Calculated properties

otherwise clean Ge(001)-2×1, reaction NH* → N* + H* (decomposition of an adsorbed fragment; the group's H moves to a surface Ge atom that is bonded to its site) bridging neighbouring atoms of two dimers in one row (Ge and Ge), 2.56 nm² cell by transition-state theory on RPBE//r²SCAN+rVV10 (remark: r2SCAN+rVV10 missed its lab check on barriers; the surface rearranged as it relaxed) → log10 of the rate constant of crossing the barrier in s⁻¹ (300 °C) -5.7, log10 of the rate constant of crossing the barrier in s⁻¹ (400 °C) -2.9, log10 of the rate constant of crossing the barrier in s⁻¹ (500 °C) -0.8
β-Si3N4 (10-10) surface without adsorbates, surface N atom (bonded to 3 Si; 2.0 Å below the adsorbate-free surface's top heavy atom; one of 3 alike) beside intact adsorbed EtOH, coverage = 0.76/nm2 by PBEsol ΔSCF on r²SCAN+rVV10 geometries (remark: its lab check passed, but had no case like this; a bond of the surface opens) → core-level N 1s binding energy (from the vacuum level of the adsorbate-free surface, calibrated to one measured line) 403.37 eV, core-level N 1s binding-energy shift (relative to the substrate's own line) -0.29 eV
TiN/o-Hf0.5Zr0.5O2/TiN stack in short circuit ((001)-oriented Pca2_1 film, Ti-terminated (111) electrodes), ordered-alloy film of 8 cation layers, rocksalt TiN strained to the film lattice, monodomain with sharp interfaces, P relative to cubic fluorite, 1/2 N added per outermost cation at the top interface, P directed toward the top electrode by RPBE on r²SCAN+rVV10 geometries (remark: the same calculation in HSE06 missed its lab check; a band edge is near the Fermi level in r2SCAN+rVV10, so carriers may spill into the film; electrons in the film probably pin an interface's barrier) → electron barrier (interface that the polarization points toward) 0.22 eV
5-atom cobalt nucleus on the clean monoclinic ZrO2(-111) surface, lowest-energy isomer identified, without surface reaction by rev-vdW-DF2 (remark: the same calculation in r2SCAN+rVV10 missed its lab check) → energy per atom relative to the bulk metal 1.77 eV, binding energy per atom against free atoms (positive if bound) 3.41 eV, energy to split into adsorbed clusters of 3 and 2 atoms 2.33 eV
protolytic elimination of HCl from TiH(CH3)Cl2 + H2 to form TiH2(CH3)Cl in the gas phase by ωB97X-D3(BJ) → Ti-Cl distance (reacting bond in the first reactant) 2.18 Å, Ti-Cl Mayer bond order (reacting bond in the first reactant) 1.11, Hirshfeld charge on the Ti in the first reactant 0.47 e, H-H distance (reacting bond in the second reactant) 0.76 Å, H-H Mayer bond order (reacting bond in the second reactant) 1.00
3-atom copper nucleus on the clean monoclinic WO3(001) surface, without surface reaction by rev-vdW-DF2 (remark: the same calculation in r2SCAN+rVV10 missed its lab check) → energy of the heaped or upright form less the flat-lying form 0.47 eV
neutral Cl-loss channel leading to the loose ion–neutral complex [YCl2·THF]⁻ in gas-phase DEA to YCl3·THF, thf: tetrahydrofuran by ωB97M-V//ωB97X-D3(BJ) (remark: not checked against measurements) → thermochemical threshold energy at 0 K 5.15 eV
wurtzite zinc oxide (P63mc), pair made of aluminum incorporated on the zinc sublattice and magnesium incorporated on the zinc sublattice, charge +1, Cs symmetry, local vibrational mode: the 5th highest of 9, in a phonon gap by r2SCAN (remark: its lab check passed, but had no case like this) → harmonic wavenumber 335 cm-1, harmonic wavenumber (²⁶Mg in place of ²⁴Mg at the defect's Mg) 332 cm-1, harmonic wavenumber (¹⁸O in place of ¹⁶O at an O 1.79 Å from the defect's Al) 331 cm-1
wurtzite AlN (P63mc), Sc on Al's site next to Zr on Al's site, charge -1, spin 1, about Cs symmetry, nucleus: Zr with 5 N at 2.09 to 2.71 Å, part of the defect and with the most spin by r²SCAN on HSE06 geometries (remark: not checked against measurements) → quadrupole coupling eQVzz/h of ⁹¹Zr -28.0 MHz
the reaction cyclo[CCH2CHCHCH]* → cyclo[CCHCHCHCH]* + H* on Hf/N-terminated HfN(100) by RPBE//rev-vdW-DF2 (remark: not checked against measurements) → reaction energy (each species adsorbed separately) -1.00 eV
ordered Hf0.5Zr0.5O2 (Pc), lanthanum incorporated on the zirconium sublattice, total spin moment of 3 μB in the +2 charge state and 2 μB in the +1 charge state by r2SCAN (remark: the same atoms are lower as another defect; the spin is unsure; one charge would lose its carrier to a band) → mass-weighted displacement ΔQ between the charge states (+2/+1) 2.72 amu^½ Å, largest displacement of an atom between the charge states (+2/+1) 0.23 Å
amorphous In-Ga oxide (In:Ga = 1:2), Ga atom (bonded to 5 O; 3.76 Å from the defect) at an O vacancy holding one H (charge -1; as H on metal; the missing O was bonded to 2 In and 1 Ga; nearest metals In at 1.9 Å, In at 1.9 Å, Ga at 1.9 Å, In at 3.3 Å and Ga at 3.5 Å) by r2SCAN (remark: not checked against measurements; a learned potential made the glass; metals trap two of the electrons, and in HSE06 such forms are almost never as stable as charge +1; without the cell's charged background, about 0.2 eV higher per unit of positive charge; with the core hole its sign may differ) → initial-state Ga 1s binding-energy shift (relative to its element's mean in the defect-free film) 0.21 eV, initial-state Ga 1s binding-energy shift (relative to the same atom without the defect) -0.15 eV